compound  space group  system  method  remark  result
AgCuZn2  Pmm2  -  r2SCAN+rVV10  -  electronic density of states near the Fermi level (within about 0.2 eV) 0.244 states/eV per atom; average Fermi velocity 12.40 10⁵ m/s
VWNbC3  Imm2  -  HISS+SOC  doubtful: the run may have ended in a false, metastable or unconverged electronic or spin state  electronic density of states near the Fermi level (within about 0.2 eV) 0.258 states/eV per atom
V5Al  Cmmm  at 15 GPa  DFT-PBEsol  -  electronic density of states near the Fermi level (within about 0.2 eV) 0.963 states/eV per atom
Ba3CaMg2  P4/mmm  -  DFT (LDA)  -  electronic density of states near the Fermi level (within about 0.2 eV) 1.115 states/eV per atom